Computed values

Calculations on the aqueous reaction of water with the AlN model cluster Al(NH$_2$)$_2$(NH$_3$)-NHAl(NH$_2$)$_2$(NH$_3$) that breaks the Al–N bond (hydrolysis pathway, in pure water, 3 extra water molecules treated explicitly) with PBE0-D3(BJ)/SMD//B3LYP-D4 (remark: this method missed its lab check; the change with temperature is unreliable; the metal has fewer neighbors than in many solids, so may react far more easily than its film; the metal may hold too few waters; ωB97M-V's barriers on metals are below measured ones; forms with a further bridge, which can be much lower, were left out) yield a log₁₀(k$_{TST}$/s⁻¹) per bond (pure H₂O, 80 °C) of 8.1 and a log₁₀(k$_{TST}$/s⁻¹) per bond (pure H₂O, 160 °C) of 9.0. Calculations on an H interstitial defect near the Al$_2$O$_3$–Al$_{0.25}$Ga$_{0.75}$N(0001) interface (Al$_2$O$_3$/Al$_{0.25}$Ga$_{0.75}$N(000$\bar{1}$) (N face) interface 2, 0.9 Å into the Al$_{0.25}$Ga$_{0.75}$N, 1 N bonded at q = +1, 2 Al bonded at q = -1) with TASK (remark: one site in one model; the H stays a proton, with its electrons on the stack's own atoms; its depth differs with its charge; the same calculation in HSE06 missed its lab check) yield a defect effective U parameter centered on charge state 0 of -3.08 eV. With r²SCAN, we obtain for an O atom (neighbours Ga at 1.78 Å (which has 4 O), In at 1.97 Å (4 O); 2.92 Å from the defect) at an O vacancy (charge 0; the missing O was bonded to 2 In and 1 Ga; nearest metals In at 1.8 Å, Ga at 1.8 Å, In at 2.5 Å, Ga at 3.6 Å and Ga at 3.6 Å) in a-InGaO (In:Ga = 1:2) (remark: such values missed their lab check; a learned potential made the glass) a C_Q (e²qQ/h) of ¹⁷O of -7.39 MHz and an asymmetry parameter of the nuclear quadrupole interaction of 0.28. With PBEsol on HSE06 geometries, we obtain for substitutional Hg on the Zr site in monoclinic zirconia (charge -1, spin 1/2, about C1 symmetry, nucleus: Zr with 7 O at 2.01 to 2.33 Å, 4.67 Å from the atom with the most spin) (remark: this charge is never the stable one) a quadrupolar coupling constant of ⁹¹Zr of 21.2 MHz and an atomic spin population (Voronoi partitioning) of 0.005 electrons.